Computed values

LAK run on FeNiAs4 in R-3m, Ru-on-Fe substitution, 1 in 4 finished: DOS near E_F (about ±0.4 eV) = 0.508 states/eV per atom
RPBE+D3 run on SnSSe in P3m1, 2D sheet, 3 layers (remark: doubtful) finished: ionization potential = 5.6 eV
PET-OMat-S (machine-learned potential) run on HfZrCN in R3m, neutral C vacancy, 28-atom cell, from the pure elements finished: E_f = 1.9 eV
HSE03 run on rutile HfO2, (001)-oriented surface, 4.8 Å film finished: electron affinity χ = 2.0 eV; vs observed: HfO2 (phase not stated): electron affinity = 2.5 eV
PBEsol run on Mo2CuNiAl8 in P4/mmm, neutral Mo vacancy (next to 8 Al and 2 Ni), 24-atom cell, from the pure elements finished: E_f = 3.1 eV
PBE+D3(BJ) run on HfSTe in P3m1, 2D sheet, 1 layer (remark: doubtful) finished: electron work function = 4.7 eV
PBE+D3(BJ) run on HfTe2 in C2/m finished: ρ_calc = 8.395 g/cm^3, average nearest-neighbor distance = 2.869 Å, mean interatomic distance between hafnium and its 6 nearest neighbouring atoms = 2.870 Å
MACE-MPA-0 (machine-learned potential) run on CoCuAl in P3m1 finished: frequency of the lowest Γ-point optical mode (negative values denote imaginary frequencies) = 108.1 1/cm